Compound  Space group  System  Theory  Result
TaInS2  No. 187  (11-20)-oriented surface, 5.0 Å thick film  GGA-PBE  mean distance to the nearest neighbour 2.543 Å; distance between the film's outermost nuclei 3.617 Å; shortest distance between two atoms 2.369 Å
VMoC2  R-3m  (10-10) surface, 5.2 Å film  GGA-PBEsol  mean distance to the nearest neighbour 1.942 Å; distance between the film's outermost nuclei 4.241 Å; shortest distance between two atoms 1.857 Å
BiSb3Te6  No. 6  two-dimensional crystal, 2 monolayers  PBE+D3(BJ)  mean distance to the nearest neighbour 3.026 Å; height between the outermost atoms 17.49 Å; mean spacing of the layers 10.05 Å
GeC  No. 44  two-dimensional crystal, 2 monolayers  rev-vdW-DF2  mean distance to the nearest neighbour 1.850 Å; height between the outermost atoms 16.06 Å; mean spacing of the layers 9.962 Å
Ni2Cu3  -  (001) surface slab, thickness ≈ 12 Å, indexed as {110} in the underlying cubic cell, Rh substituted for the outermost Cu  GGA-PBEsol  mean distance to the nearest neighbour 2.469 Å; height between the outermost atoms 11.21 Å; distance from a replaced site to the nearest atom of the rest of the film 2.481 Å
W2MoSi6  No. 21  (001)-oriented surface, 19.8 Å thick film  GGA-PBEsol  mean distance to the nearest neighbour 2.511 Å; distance between the film's outermost nuclei 17.68 Å; shortest distance between two atoms 2.426 Å
WMoS2Se2  Cm  sheet, 2 layers  PBE+D3(BJ)  mean distance to the nearest neighbour 2.443 Å; height between the outermost atoms 9.697 Å; mean spacing of the layers 6.241 Å
Li2PtGa  No. 216  (110)-oriented surface, 6.3 Å thick film  GGA-PBEsol  mean distance to the nearest neighbour 2.520 Å; distance between the film's outermost nuclei 4.818 Å; shortest distance between two atoms 2.426 Å